tetragonal Mn4GeS2 [I4/mmm]
functional: r2SCAN
mean atomic volume: 19.4 Å³ per atom

monoclinic beryllium silicon nitride [P21/c]
functional: r2SCAN
magnetization M: 0.00 μ_B/atom

orthorhombic Sc3RuC4 [Immm]
functional: r2SCAN
mass per unit volume: 5.12 g cm⁻³
energy relative to competing phases: -93 meV per atom
atomization energy per atom: 6.69 eV atom⁻¹
density of states at the Fermi level: 0.32 per eV per atom

trigonal Ga3Se2S [P3m1]
functional: r2SCAN
mass per unit volume: 4.49 g cm⁻³
energy relative to competing phases: 10 meV per atom
atomization energy per atom: 3.47 eV atom⁻¹

SrPb3 [Pm-3m]
functional: r²SCAN+rVV10
mass per unit volume: 9.62 g cm⁻³
energy relative to competing phases: -54 meV per atom
atomization energy per atom: 3.27 eV atom⁻¹
density of states at the Fermi level: 0.24 per eV per atom

rhombohedral LiCr2F6 [R3]
functional: PBE
magnetization M: 0.78 μ_B/atom

rhombohedral CaLuMg2Ni8 [R3m]
functional: r2SCAN
formation energy from the elements: -0.25 eV atom⁻¹

orthorhombic Al3PSe3 [Pmm2]
functional: r2SCAN
theoretical minimum direct band gap: 1.66 eV